Calculated properties

Calculations on a (111)-oriented surface of Rh₂Si (Pnma) (outer planes as cut: Si/Si/Rh/Rh at depths of 0.0/0.2/0.3/0.5 Å, axes: 5.5 × 3.9 × 7.4 Å) with optB88-vdW//rev-vdW-DF2 (remark: not checked against measurements) yield a surface energy σ (at mid-range chemical potentials) of 2.10 J/m^2.
With one-shot HSE06 on r²SCAN+rVV10 orbitals and geometries, we obtain for an unsupported 8-cation-layer Hf₀.₅Zr₀.₅O₂ (001) slab cleaved from the antipolar Pbca phase (orientation given in the axes of a 10.0 × 5.2 × 5.1 Å cell, Hf planes alternating with Zr planes, both faces clean) (remark: not checked against measurements) a surface energy σ (mean of both faces) of 1.75 J/m^2, an energy with respect to the bulk monoclinic (P21/c) phase of 412.6 meV per cation and an energy of the parent bulk crystal relative to the bulk monoclinic (P21/c) phase of 55.1 meV per cation.
Calculations on a free-standing (100) film of 5 cation layers cut from tetragonal (P42/nmc) ZrO2 (indexed on a 3.6 × 3.6 × 5.2 Å cell, bare) with LDA on r²SCAN+rVV10 geometries (remark: not checked against measurements) yield a surface energy σ (mean of both faces) of 1.74 J/m^2, an energy with respect to the bulk monoclinic (P21/c) phase of 867.7 meV per cation, an energy of the parent bulk crystal relative to the bulk monoclinic (P21/c) phase of 54.7 meV per cation and a magnitude of the vacuum potential step across the slab of 0.00 eV.
Calculations on the (113) surface of NiSi2 (fluorite structure, unreconstructed, terrace ending in a whole Si-Ni-Si layer, vicinal to (111), lowest-energy edge termination in PBEsol at midway chemical potentials, whose least coordinated atom is Si with 5 neighbours, stoichiometric) with RPBE on rescaled PBEsol geometries (remark: not checked against measurements) yield a surface energy σ of 1.10 J/m^2.
Calculations on a slab model of the monoclinic HfO₂ (1̄01) surface (P21/c, free-standing, 8 cation layers) (1-by-2 cell, both faces clean) with r²SCAN+rVV10 (remark: not checked against measurements) yield a surface energy σ (mean of both faces) of 1.85 J/m^2, an energy with respect to the bulk monoclinic (P21/c) phase of 500.8 meV per cation and a magnitude of the vacuum potential step across the slab of 0.00 eV.
With optB88-vdW//rev-vdW-DF2, we obtain for a (110)-oriented surface of IrSi (iridium monosilicide) (Pnma) (outer planes as cut: Ir2/Si/Si/Ir2 at depths of 0.0/0.5/0.9/1.4 Å, axes: 5.6 × 3.3 × 6.3 Å) (remark: not checked against measurements) a surface energy σ (at mid-range chemical potentials) of 2.39 J/m^2.
With one-shot HSE06 on r²SCAN+rVV10 orbitals and geometries, we obtain for a free-standing GeO₂(101) thin film (rutile, P42/mnm, 6 cation layers) (-2% in-plane biaxial strain, unpassivated) (remark: not checked against measurements) a surface energy σ (mean of both faces, relative to the equally strained crystal) of 1.60 J/m^2, an energy relative to the bulk rutile (P42/mnm) phase without strain of 403.2 meV per cation and an energy of the equally strained crystal that it was cut from relative to the bulk rutile (P42/mnm) phase without strain of 32.4 meV per cation.
Calculations on a free-standing (001) film of 5 cation layers cut from θ (C2/m) Al2O3 (indexed on a 11.8 × 2.9 × 5.6 Å cell, bare) with LDA on r²SCAN+rVV10 geometries (remark: not checked against measurements) yield a surface energy σ (mean of both faces) of 2.27 J/m^2, an energy relative to the bulk α (corundum, R-3c) phase of 612.0 meV per cation, an energy of the crystal that it was cut from relative to the bulk α (corundum, R-3c) phase of 127.8 meV per cation and a magnitude of the vacuum potential step across the slab of 0.32 eV.
With LDA on rescaled PBEsol geometries, we obtain for the crystal surface cut parallel to the (5 1̄ 1) plane of RuAl (ruthenium monoaluminide) (Pm3̄m) (unreconstructed, vicinal to Al-ended (100), second lowest-energy edge termination in PBEsol at midway chemical potentials, whose least coordinated atom is Al with 4 neighbours, with 1 more Al atom per period than the crystal and its terraces would have) (remark: not checked against measurements) a surface energy σ (chemical potentials midway between the pure elements' limits) of 2.00 J/m^2.
Calculations on a (111)-oriented surface of ZrSi₂ (zirconium disilicide) (Cmcm) (outer planes as cut: Si/Si2/Si/Zr at depths of 0.0/0.8/1.6/1.7 Å, axes: 3.7 × 14.8 × 3.7 Å) with optB88-vdW//rev-vdW-DF2 (remark: not checked against measurements) yield a surface energy σ (at mid-range chemical potentials) of 2.01 J/m^2.
Calculations on a free-standing (110) film of 7 cation layers cut from rock salt (Fm-3m) MgO (bare) with one-shot HSE06 on r²SCAN+rVV10 orbitals and geometries (remark: not checked against measurements) yield a surface energy σ (mean of both faces) of 2.42 J/m^2 and an energy relative to the bulk rock salt (Fm-3m) phase of 533.8 meV per cation.
Calculations on a (101)-oriented surface of NbAl₃ (niobium trialuminide) (I4/mmm) (outer planes as cut: Al/Al/Al/Nb at depths of 0.0/0.9/1.8/2.6 Å, axes: 3.8 × 3.8 × 8.6 Å) with r²SCAN+rVV10//rev-vdW-DF2 (remark: not checked against measurements) yield a surface energy σ (at mid-range chemical potentials) of 2.21 J/m^2.
Calculations on a (0001) slab in vacuum with 3 cation layers cleaved from bulk wurtzite AlN (space group P6_3mc) (2×2 supercell, 3 F⁻ adsorbed on the positive surface and as many H⁺ on the negative surface per 33 Å² cell) with r²SCAN+rVV10 (remark: not checked against measurements) yield a surface energy σ (mean of both faces, relative to the crystal and free HF at 0 K) of 0.00 J/m^2 and an E − E(bulk P63mc wurtzite + free HF) at 0 K of -1.2 meV per cation.
Calculations on a free-standing (-201) film of 6 cation layers cut from β (C2/m) Ga2O3 (indexed on a 12.2 × 3.0 × 5.8 Å cell, 2×1 cell, with 2 × (O replaced by 2 F) on each face per 45 Å² cell) with one-shot HSE06 on r²SCAN+rVV10 orbitals and geometries (remark: not checked against measurements) yield a surface energy σ (mean of both faces, relative to the crystal and free HF and H2O at 0 K) of -0.24 J/m^2, an energy relative to the bulk β (C2/m) phase and free HF and H2O at 0 K of -55.9 meV per cation, an energy of the exchange reaction between the bare film and HF, evolving H₂O, per O replaced by 2 F (negative if exothermic) of -1.660 eV and an ionization energy shift with respect to the bare film (referenced to the bulk band edge, average of both faces) of 0.19 eV.
With PBEsol on r²SCAN+rVV10 geometries, we obtain for a free-standing (001)-cut slab of Pbca TiO₂ (brookite) containing 5 layers of metal atoms (clean slab, indexed to a 9.2 × 5.4 × 5.1 Å bulk cell) (remark: not checked against measurements) a surface energy σ (mean of both faces) of 1.03 J/m^2 and a magnitude of the vacuum potential step across the slab of 0.00 eV.
Calculations on a (221)-oriented surface of Al (aluminium) (Fm3̄m) (off-cut from (111), not reconstructed) with r²SCAN+rVV10 on rescaled PBEsol geometries (remark: not checked against measurements) yield a surface energy σ of 1.24 J/m^2. In experiments on Al (fcc, Fm-3m), the mean surface energy is 1.1 J/m².
Calculations on a (101̄5)-oriented surface of Ru (ruthenium metal) (P6₃/mmc) (outer planes as cut: Ru/Ru/Ru/Ru at depths of 0.0/0.7/0.8/1.5 Å) with rev-vdW-DF2 (remark: not checked against measurements) yield a surface energy σ of 3.35 J/m^2.
With LDA on rescaled PBEsol geometries, we obtain for the crystal surface cut parallel to the (2 2 1̄) plane of MoSi₂ (moly disilicide) (C11b structure, unreconstructed, vicinal to (110), second lowest-energy edge termination in PBEsol at midway chemical potentials, whose least coordinated atom is Si with 5 neighbours, stoichiometric) (remark: not checked against measurements) a surface energy σ of 2.66 J/m^2.
Calculations on a (101̄0) slab in vacuum with 6 cation layers cleaved from bulk wurtzite ZnO (space group P6_3mc) ((2×1) surface cell of 34 Å², 2 NH₃ adsorbed per side) with PBEsol on r²SCAN+rVV10 geometries (remark: not checked against measurements) yield a surface energy σ (mean of both faces, relative to the crystal and free NH3 at 0 K) of 0.01 J/m^2, an E − E(bulk P63mc wurtzite + free NH₃) at 0 K of 2.1 meV per cation and a ΔE_ads per NH₃ vs. the bare slab (exothermic if negative) of -1.036 eV.
Calculations on a (111)-oriented surface of PtSi (platinum monosilicide) (Pnma) (outer planes as cut: Pt/Si/Pt/Si2 at depths of 0.0/0.8/1.1/1.2 Å, axes: 5.7 × 3.6 × 6.0 Å) with rev-vdW-DF2 (remark: not checked against measurements) yield a surface energy σ of 1.43 J/m^2.
With LDA on r²SCAN+rVV10 geometries, we obtain for a free-standing (0001) film of 5 cation layers cut from layered hexagonal (P63/mmc) GaN (indexed on a 3.3 × 3.3 × 4.7 Å cell, bare) (remark: not checked against measurements) a surface energy σ (mean of both faces) of 0.53 J/m^2, an energy difference ΔE relative to the bulk P63mc wurtzite polymorph of 612.4 meV per cation, an energy of the crystal that it was cut from relative to the bulk wurtzite (P63mc) phase of 486.9 meV per cation and a magnitude of the vacuum potential step across the slab of 0.02 eV.
With rev-vdW-DF2, we obtain for the (100) surface of NiAl (Pm-3m) (outer planes as cut: Al/Ni/Al/Ni at depths of 0.0/1.4/2.9/4.3 Å) (remark: not checked against measurements) a surface energy σ (at mid-range chemical potentials) of 2.21 J/m^2, a surface energy σ (Al-poor limit) of 2.46 J/m^2 and a surface energy σ (Al-rich limit) of 1.96 J/m^2.
With RPBE//rev-vdW-DF2, we obtain for a (0001)-oriented surface of Ni₂Al₃ (P3̄m1) (outer planes as cut: Ni/Al/Al/Ni at depths of 0.0/1.0/2.4/3.5 Å, axes: 4.0 × 4.0 × 4.9 Å) (remark: not checked against measurements) a surface energy σ (at mid-range chemical potentials) of 2.68 J/m^2.
Calculations on a (110)-oriented surface of RhAl (rhodium aluminide) (Pm3̄m) with RPBE//rev-vdW-DF2 (remark: not checked against measurements) yield a surface energy σ of 1.58 J/m^2.